Simulation summary

second intermediate in the aqueous cleavage of the Si-Ge bond of Si(GeH3)3-GeH3 (a cluster model of SiGe) by water (helped by NH3), 3 further explicit waters, etchant at 1 mol/L, associative path; at this point: with the bond broken and a new group on the center by ωB97M-V/SMD//B3LYP-D4 => charge of the central Si in Knizia's intrinsic atomic orbital scheme 0.59 e, IAO atomic charge on the departing Ge atom -0.36 e, Wiberg bond order of the new Si–O bond 0.72